DFT results

Task: estimate the r²SCAN result for SrHfRh (P4/nmm).
Answer: states at Fermi level with spin-orbit coupling 0.89 per eV per atom